Simulation summary

Q: What does r²SCAN give for an O atom (bonded to 1 In, 1 Ga and 1 Zn; 3.79 Å from the defect) at an O vacancy (charge 0; the missing O was bonded to 1 Ga and 2 Zn; nearest metals Ga at 1.6 Å, Zn at 1.7 Å, Zn at 2.1 Å, Zn at 2.9 Å and Ga at 3.0 Å) in amorphous InGaZnO4 of low density (5.24 g/cm³) (remark: not checked against measurements; a learned potential made the glass; includes a lasting rearrangement of the glass; with the core hole its sign may differ)?
A: The initial-state O 1s core-level binding energy shift relative to the O average in the defect-free film is 0.14 eV and the initial-state O 1s core-level shift (CLS) from the same atom's binding energy in the pristine structure is 0.38 eV.